When a substrate-free ZrO2 film 6 cation layers thick, cut parallel to the (101) plane of the tetragonal P42/nmc crystal (Miller indices referred to a 3.6 × 3.6 × 5.2 Å cell, clean surfaces, 1 Zn substituting for Zr and 1 O vacancy per 45 Å² cell, dopants in the central layers) is calculated with one-shot HSE06 on r²SCAN+rVV10 orbitals and geometries (remark: not checked against measurements; the doped film is only metastable; includes a rearrangement of a face), the Zn substitution energy, wurtzite ZnO in, monoclinic ZrO2 out is 1.544 eV per Zn.